First-principles data

Task: estimate the hybrid DFT (HSE06) result for Al₃As₂InN₂(112̄0) (space group P3m1, No. 156) (d_slab = 3.6 Å) (remark: doubtful: it includes the strain energy of another functional's geometry).
Answer: surface energy 0.34 J m-2

Q: What does DFT-PBEsol give for the (100) surface of Ni6SbTe2 (space group I4mm) (7.5 Å film)?
A: The surface energy is 1.19 J m-2.